Computed values

formula & symmetry & system & method & remark & result \\
\hline
gas-phase dissociation InMe2(NMe2)⁻ → InMe2 + NMe2⁻ & - & - & ωB97M-V//ωB97X-D3(BJ) & not checked against measurements & energy change on dissociation at 0 K 2.52 eV \\
polar o-ZrO₂ with 3.12% of the cations replaced by Sr and 1.56% of the O sites left vacant as compensation & - & (111) layer under equibiaxial strain of +3%, one Zr₃₁SrO₆₃ special quasi-random cell, domain-wall-free switching through Pbcm with oxygen displaced across the cation layers & HSE06 on r2SCAN+rVV10 geometries & not checked against measurements & switching barrier Eb 175.8 meV per formula unit \\
In-Ga-O in the amorphous phase (In:Ga at. ratio 3:1) & - & O atom (bonded to 2 In and 1 Ga; 2.90 Å from the defect) at an O vacancy (charge 0; the missing O was bonded to 2 In and 1 Ga; nearest metals Ga at 1.6 Å, In at 2.2 Å, In at 2.6 Å, Ga at 3.0 Å and In at 3.6 Å) & r2SCAN & not checked against measurements; a learned potential made the glass; with the core hole its sign may differ & O 1s binding energy shift in the initial-state approximation, relative to the O mean in the pristine film 0.04 eV; change in the atom's initial-state O 1s binding energy on introducing the defect 0.02 eV \\
(001) surface of hydroxylated monoclinic HfO₂, 7.6 bridging OH groups per nm², following adsorption of 0.9 HF per nm² & - & in-plane supercell area: 1.05 nm2 & HSE06//r2SCAN+rVV10 & - & change in vacuum level on surface modification, aligned to the potential in the slab interior -0.29 eV \\
surface-bound C2 on silicon-terminated tetragonal MoSi₂(112) & - & - & rev-vdW-DF2 & this method missed its lab check & formation energy referenced to gas-phase CH₄ and H₂ 4.04 eV \\
CaZnSn & P63/mmc & r2SCAN structure & HSE06 + Boltzmann transport with a constant mean free path & the same calculation in r2SCAN missed its lab check; its Fermi surface is small, so slight doping could change this greatly; the mean Hall coefficient's sign depends on the scattering that is assumed; so anisotropic that a polycrystal's value can lie far from the mean & ordinary RH (B ∥ a, B → 0, 295 K) -103 ×10⁻¹⁰ m³/C; ordinary weak-field Hall coefficient at 295 K with the field along the c axis (negative for electron-like carriers) -14.7 ×10⁻¹⁰ m³/C; ordinary Hall coefficient R0 in the weak-field limit at 295 K, averaged over directions (negative for electron-like carriers) -73.7 ×10⁻¹⁰ m³/C \\
gas-phase fragmentation [FeF(CO)₂]⁺ → [FeF(CO)]⁺ + CO & - & - & ωB97M-V//ωB97X-D3(BJ) & not checked against measurements & energy change on dissociation at 0 K 1.09 eV \\
AlHBr* dissociation to AlBr* + H* on the Al₃Sc(111) surface exposing both Al and Sc & - & - & RPBE//rev-vdW-DF2 & this method puts whole depositions too far uphill & reaction energy with each species adsorbed separately -0.22 eV \\
vapor-phase ligand metathesis of WCl₆ with Al(C₂H₅)₃ giving W(C₂H₅)Cl₅ and Al(C₂H₅)₂Cl & - & - & ωB97M-V//ωB97X-D3(BJ) & - & Eckart κ(T) for the highest transition state at T = 100 °C 1; Eckart κ(T) for the highest transition state at T = 200 °C 1; Eckart κ(T) for the highest transition state at T = 300 °C 1; Eckart κ(T) for the highest transition state at T = 400 °C 1 \\
hydroxylated m-ZrO₂(-111) with 4.5 bridging OH/nm² & - & H2 adsorbed on a full inhibitor layer of bis(dimethylamino)dimethylsilane (bound by SiMe2(NMe2)2 + H* → SiC4H12N* + C2H7N; 2.3 per nm²), A = 1.33 nm², P = 10 Pa & transition-state theory on HSE06-D3(BJ)//r2SCAN+rVV10 & r2SCAN+rVV10 missed its lab check on layers' densities and losses & base-10 logarithm of the equilibrium fractional coverage of the intact adsorbate at 250 °C, without reactions -8.9 \\
O vacancy near the interfaces of Hf₀.₅Zr₀.₅O₂ over SiO₂ on Si(001) & - & 2.3 Å into the amorphous SiO2 from interface 3, the second interface of SiO2 with Hf0.5Zr0.5O2, at a site bonded to 2 Si & HSE06 & one site in one model; a metastable level; includes a wider rearrangement of the stack; not converged with the cell's size; this method missed its lab check; includes rebonding & ΔQ = (Σ mi ΔR_i²)^½ between charge states +2 and +1 16.5 amu^½ Å \\
cleavage of the Si–O bond by H₃PO₄ in water for the Si(OSiH₃)(OH)₂-OH cluster model of SiO₂ & - & extra explicit waters: 3, etchant: 1 M, mechanism: associative & ωB97M-V/SMD//B3LYP-D4 & this method missed its lab check & electronic energy of the reactant complex relative to the isolated reactants -53.9 kJ/mol; relative electronic energy of TS1 (Si–O formation and H transfer, separated reactants set to zero) -1.4 kJ/mol; electronic energy of the intermediate adduct with respect to the isolated reactants -22.8 kJ/mol; electronic energy of the silicon–oxygen bond cleavage transition state (TS2) referenced to the infinitely separated reactants -19.1 kJ/mol; electronic energy of the post-reactive complex measured from the reactants at infinite separation -59.1 kJ/mol \\